We ran r2SCAN+rVV10 on an ordered monolayer of NbOI2-type NbOClI with alternating Cl and I bridges whose metals pair up across Cl (transition state of coherent polarization reversal at fixed lattice) (remark: not checked against measurements) and found that its shortest Nb-O distance (Nb with 6 neighbors) is 1.84 Å, its longest Nb-O distance (Nb with 6 neighbors) is 2.04 Å, its Nb-Cl distance (Nb with 6 neighbors) is 2.45 Å and its Nb-I distance (Nb with 6 neighbors) is 2.88 Å.